Simulation summary

crystal  space group  method  result
BaSrFe2S6 (barium strontium iron sulfide)  Fm-3m, #225  PBEsol+SOC  average DOS within approximately ±0.2 eV of the Fermi level 0.796 states/eV per atom; maximum atom-resolved spin moment 2.595 μ_B; largest magnitude of the atomic orbital moment μ_L 0.062 μ_B
HfTaSi (hafnium tantalum silicide)  Ima2, #46  DFT (LDA)  average DOS within approximately ±0.2 eV of the Fermi level 0.527 states/eV per atom; energy relative to the P4/nmm phase 10.30 meV per atom